Simulation summary

We ran PET-OMAD-S (machine-learned potential) on hexagonal TaPt₅ (space group P6̄2m, #189) and found that its formation energy is -0.50 eV per atom.